At the optB88-vdW//rev-vdW-DF2 level, the reaction cyclo[C(CH(CH3)2)CHCHC(CH3)(O)CHCH]* → cymene* + O* on Ru(10-15) (cymene: p-cymene) (remark: not checked against measurements) shows a reaction energy with each species adsorbed separately of -1.38 eV.
According to rev-vdW-DF2, the step in which adsorbed CH2C(O)CC(CH)O and adsorbed O react to give adsorbed CH2C(O)CC(C)O and adsorbed OH on Mo(110) (remark: not checked against measurements) has a reaction energy with each species adsorbed separately of 0.75 eV.